Computed values

According to RPBE on r2SCAN geometries, substitutional Mo on the Ti site in amorphous Ti₄₂Si₈N₅₀ (sample mean, one value per site) (remark: not checked against measurements; a learned potential made the glass; other atoms move most in some hops; sites were chosen for an easy hop of the host's atom) has a ΔQ relative to Ti self-diffusion (ΔE_m − E_b, vacancy mechanism, E_b > 0 for attraction) of 0.38 eV.